First-principles data

[GGA-PBEsol] Ir (Fm-3m), random distribution of Mo on the Ir sublattice, 12.0 defects per 100 lattice sites: shortest Mo–Mo distance = 2.67 Å, shortest Mo–Ir distance = 2.64 Å, shortest Ir–Ir distance = 2.65 Å